Calculated properties

| Compound | Space group | measured | Method | Shear modulus [GPa] | Young's modulus [GPa] | Poisson ratio | Density [g/cm³] | Hydrostatic bulk modulus [GPa] | Universal anisotropy index |
|---|---|---|---|---|---|---|---|---|---|
| GaPtLaN | No. 129 | - | r²SCAN | 56.4 | 149 | 0.32 | 9.82 | 135 | 0.56 |
| VCrSe3 | No. 11 | - | r²SCAN | 38.0 | 94.0 | 0.24 | 5.57 | 58.3 | 0.44 |
| KI | No. 221 | bulk modulus 24.2 GPa (8-coordinate, high-pressure phase); KI (Fm-3m): Young's modulus 14 GPa; KI (cubic, Fm-3m): density 3.13 g/cm³ (specific gravity); KI (rock salt, Fm-3m): shear modulus 5.91 GPa (single crystal, 300 K, Hill average of single-crystal constants, ultrasonic pulse), Poisson's ratio 0.288 (single crystal, 298 K, Hill average of single-crystal constants, ultrasonic pulse) | r²SCAN+rVV10 | 8.8 | 22.3 | 0.28 | 3.62 | 16.6 | 1.9 |
| Fe2La3P2N3 | No. 139 | - | r²SCAN | 95.7 | 239 | 0.25 | 6.83 | 157 | 0.07 |
| PtNi | No. 1 | - | r²SCAN | 83.0 | 221 | 0.33 | 15.9 | 219 | 0.52 |
| Ca2Zn7Al | P-4m2 | - | r²SCAN | 24.1 | 64.1 | 0.33 | 5.03 | 62.7 | 1.2 |
| Al3Ag2Ca | No. 191 | - | r²SCAN | 54.3 | 133 | 0.23 | 4.86 | 80.4 | 0.05 |
| Ag4CaAs2 | No. 166 | - | r²SCAN | 20.0 | 54.6 | 0.37 | 7.42 | 66.7 | 4.5 |